Task: estimate the PET-MAD-S 1.6 (machine-learned potential) result for Li2HgSiSe2Te2 (Fmm2).
Answer: Voigt–Reuss–Hill shear modulus 14.94 GPa, Young's modulus (Voigt–Reuss–Hill average) 38.54 GPa, isotropic Poisson ratio (VRH) 0.290, longitudinal sound velocity v_l (polycrystalline) 3.181 km/s, S-wave velocity of the polycrystalline material 1.731 km/s and θ_D from elastic constants 190.9 K

Q: What does r²SCAN give for LaZnGa (P4/nmm)?
A: The computed band-gap energy is 0.00 eV.

Q: What does HSE06 give for Cr3Ge (Pm-3n) (ε_biax = -1% in the (001) plane) (remark: without LO-TO splitting)?
A: The highest Γ-point phonon frequency is 356 cm⁻¹.

Task: estimate the r²SCAN result for Cu2GaBTe3Se (P1).
Answer: E_form -0.16 eV/atom

Q: What does HSE06 give for Zr4Mo (C2/m)?
A: The density of states within about 0.2 eV of the Fermi energy is 0.769 states/eV per atom.

Task: estimate the GGA-PBEsol result for Ti2NbIn (Fm-3m).
Answer: density of states within about 0.2 eV of the Fermi energy 0.879 states/eV per atom, mean Fermi velocity ⟨v_F⟩ 3.580 10⁵ m/s, Voigt–Reuss–Hill shear modulus 50.27 GPa, Young's modulus (Voigt–Reuss–Hill average) 134.3 GPa, stiffness matrix element C11 182.4 GPa and stiffness matrix element C12 113.1 GPa

Q: What does PET-OMat-S (machine-learned potential) give for Fe2AuC (C2/m)?
A: The highest Γ-point phonon frequency of the simulation cell is 702.5 cm⁻¹.

Task: estimate the GGA-PBEsol result for BaInAlTe4 (P4/nbm).
Answer: bulk elastic modulus 23 GPa

Q: What does PET-OMat-S (machine-learned potential) give for SrCaPd2Au8 (Imm2)?
A: The E_form is -0.50 eV/atom.

Q: What does mBEEF give for SrZn5 (F-43m)?
A: The density of states within about 0.2 eV of the Fermi energy is 0.348 states/eV per atom.

Task: estimate the HSE06 result for In2Ga3N5 (I-4m2) (external pressure of 2 GPa) (remark: without LO-TO splitting).
Answer: highest Γ-point phonon frequency 696 cm⁻¹

Q: What does TASK give for K2HfBrI5 (I4mm) (remark: doubtful)?
A: The directionally averaged hole effective mass (harmonic mean) is 0.849 m0.

Q: What does r²SCAN give for Rb2TiBr6 (I4/m) (remark: without LO-TO splitting)?
A: The highest Γ-point phonon frequency is 252 cm⁻¹.

Q: What does HSE06 give for B1 quicklime (ε_biax = -3% in the (111) plane)?
A: The computed minimum direct band gap is 5.568 eV.
Experimentally, unstrained CaO (NaCl type, Fm-3m) has a smallest direct gap of 6.88 eV (single crystal, 2 K, direct gap at X point).

Task: estimate the r²SCAN result for Zr3Si4C7 (R3m).
Answer: directionally averaged hole effective mass (harmonic mean) 1.682 m0

Q: What does r2SCAN+D3(BJ) give for N4S5 (P2_1)?
A: The average N-site bond length (first coordination sphere) is 1.847 Å.